Computed values

Task: estimate the DFT (r2SCAN) result for C on Si's site next to Mg on Si's site in beta-Si3N4 (P63/m) (charge -2, atom: N with 1 C at 1.32 Å, 1 Si at 1.72 Å and 1 Mg at 2.02 Å, 1.3 Å from the defect).
Answer: N Bader charge q (ground state) -1.82 e and Δq_Bader(N) relative to the pristine bulk 0.49 e